Computed values

compound & symmetry & case & method & remark & result & measured \\
\hline
Hf2GaAl3 & R-3m & - & r2SCAN & - & lattice constant a 5.251 Å; lattice constant c 12.72 Å & - \\
MoSi2-type Au2Al & - & - & vdW-DF-cx & doubtful: it includes the strain energy of another functional's geometry & formation energy -0.3 eV/atom & Au2Al (phase not stated): formation enthalpy = -25 kcal/mol, or -0.361 eV/atom (298 K) \\
LaIr2GeP & Cmme & Si on the Ge site, 1 in 6 & r²SCAN+rVV10+SOC & - & density of states within about 0.4 eV of the Fermi level 0.491 states/eV per atom & - \\
La6Pd9Au3Si2Sb10 & P1 & middle pair & optB88-vdW & doubtful: it includes the strain energy of another functional's geometry & interaction energy of the pair (negative for attraction) -0.186 eV & - \\
LaIrAs2 & - & (11-20)-oriented film, about 10 Å thick (on the ordered crystal's own axes), with Y for the outermost La & BLYP & - & density of states within about 0.2 eV of the Fermi level 0.550 states/eV per atom & - \\
Pd6CuZn2 & Fmmm & - & PET-OMAD-S (machine-learned potential) & - & formation energy -0.3 eV/atom & - \\
Sc3C2 & P-3m1 & - & LDA & - & density of states within about 0.4 eV of the Fermi level 0.463 states/eV per atom & - \\
FeCo3Ga4 & P4/mmm & Hg on the Ga site (next to 4 Co and 4 Fe), 1 in 16 & PBEsol & - & lattice constant a 2.812 Å; lattice constant c 11.99 Å; mean distance from the doped site to its 8 nearest neighbours 2.637 Å; change in volume per atom 3.368 % & - \\